| Crystal | Symmetry | Method | Bulk modulus [GPa] |
|---|---|---|---|
| AlFe₂Ta | #123 | DFT-PBEsol | 223 |
| Pd₃CaB | #221 | PET-OMat-S (machine-learned potential) | 117 |